Calculated properties

When a bilayer of GaSe-type GaInS2 (S-In-Ga-S from the bottom) on GaSe in AbbA BccB stacking (stacking sequence read from the bottom up, capital letters denote anions, lattice-matched by strain) is calculated with LDA (remark: not checked against measurements), the vdW gap d_vdW (atomic plane to atomic plane) is 2.981 Å, the ΔV (top vacuum − bottom vacuum) is 260.5 mV, the interlayer shear phonon frequency with the layers treated as rigid is 14.8 1/cm and the interlayer breathing frequency ωLB in the rigid-layer model is 26.8 1/cm.
We ran LDA on a HfSSe (S-Hf-Se from the bottom) on GaSe bilayer with the GaSe layer on AbbA and the HfSSe layer on BaC sites (stacking sequence read from the bottom up, capital letters denote anions, lattice-matched by strain) (remark: not checked against measurements) and found that its vdW gap d_vdW (atomic plane to atomic plane) is 3.050 Å, its ΔV (top vacuum − bottom vacuum) is -114.6 mV, its interlayer shear phonon frequency with the layers treated as rigid is 10.7 1/cm and its interlayer breathing frequency ωLB in the rigid-layer model is 26.8 1/cm.
We ran rev-vdW-DF2 on a bilayer of GaSe-type Ga2SSe (Se-Ga-Ga-S from the bottom) on PtSe2 in AbC AccA stacking (stacking sequence read from the bottom up, capital letters denote anions, lattice-matched by strain) (remark: not checked against measurements; sensitive to the choice of valence shells) and found that its vdW gap d_vdW (atomic plane to atomic plane) is 3.072 Å.
When a bilayer of BiTeCl (Te-Bi-Cl from the bottom) on BiTeCl (Cl-Bi-Te from the bottom) in AcB CaB stacking (site letters run upward through the stack, cations lowercase and anions uppercase) is calculated with r2SCAN+rVV10 (remark: not checked against measurements), the vdW gap d_vdW (atomic plane to atomic plane) is 3.319 Å, the ΔV (top vacuum − bottom vacuum) is -31.2 mV, the interlayer shear phonon frequency with the layers treated as rigid is 13.1 1/cm, the interlayer breathing frequency ωLB in the rigid-layer model is 23.1 1/cm, the atom-averaged electrostatic potential of the upper layer minus that of the lower layer is -34.7 mV and the interlayer charge transfer (electrons moved from the lower to the upper layer) is 1.20 ×10¹² cm⁻².
When a bilayer of ZrSSe (Se-Zr-S from the bottom) on PtSe2 in AbC AcB stacking (sites lettered from the bottom, anions in capitals, strained to a common lattice) is calculated with r2SCAN+rVV10 (remark: not checked against measurements), the vdW gap d_vdW (atomic plane to atomic plane) is 3.144 Å, the ΔV (top vacuum − bottom vacuum) is 163.1 mV, the interlayer shear phonon frequency with the layers treated as rigid is 13.4 1/cm, the interlayer breathing frequency ωLB in the rigid-layer model is 28.5 1/cm and the interlayer charge transfer (electrons moved from the lower to the upper layer) is -3.11 ×10¹² cm⁻².
When the AbC AcB-stacked antiparallel heterobilayer of CdI2-type ZnBr2 (top) and SnSe2 (bottom) (stacking sequence read from the bottom up, capital letters denote anions, lattice-matched by strain) is calculated with r2SCAN+rVV10 (remark: not checked against measurements), the vdW gap d_vdW (atomic plane to atomic plane) is 3.265 Å, the ΔV (top vacuum − bottom vacuum) is 99.9 mV, the interlayer breathing frequency ωLB in the rigid-layer model is 26.8 1/cm and the interlayer charge transfer (electrons moved from the lower to the upper layer) is -2.81 ×10¹² cm⁻².
When a bilayer of WSiGeN4 (N-Ge-N-W-N-Si-N from the bottom) on WSiGeN4 (N-Si-N-W-N-Ge-N from the bottom) in AbBcBbA BaAcAaB stacking (site letters run upward through the stack, cations lowercase and anions uppercase) is calculated with optB86b-vdW (remark: not checked against measurements), the vdW gap d_vdW (atomic plane to atomic plane) is 2.814 Å, the interlayer shear phonon frequency with the layers treated as rigid is 18.0 1/cm and the interlayer breathing frequency ωLB in the rigid-layer model is 27.0 1/cm.
When an antiparallel bilayer of CdCl2 on GaSe in AbbA BaC stacking (sites lettered from the bottom, anions in capitals, strained to a common lattice) is calculated with LDA (remark: not checked against measurements), the vdW gap d_vdW (atomic plane to atomic plane) is 3.018 Å, the ΔV (top vacuum − bottom vacuum) is 50.7 mV, the interlayer shear phonon frequency with the layers treated as rigid is 14.6 1/cm and the interlayer breathing frequency ωLB in the rigid-layer model is 29.2 1/cm.